{"compound": "CsSnI3", "space_group": "P4/mbm", "method": "r2SCAN+rVV10", "Sn–I nearest-neighbor distance [Å]": 3.10, "Cs–I nearest-neighbor distance [Å]": 3.92}
{"compound": "Br6In2SnSr", "space_group": "R3", "method": "r2SCAN+rVV10", "mean atoms-in-molecules (AIM) charge on Sr [e]": 1.59, "mean atoms-in-molecules (AIM) charge on In [e]": 0.74, "mean atoms-in-molecules (AIM) charge on Sn [e]": 1.23, "mean atoms-in-molecules (AIM) charge on Br [e]": -0.72}